DFT results

r2SCAN+rVV10 run on Yb3SiO (120) surface (Pnma) finished: surface energy = 1.22 J/m2
r2SCAN meta-GGA run on LiCa3ErO5 (P21) finished: mass density = 4.74 g cm⁻³, formation energy ΔEcp relative to the most competing phases = 33 meV/atom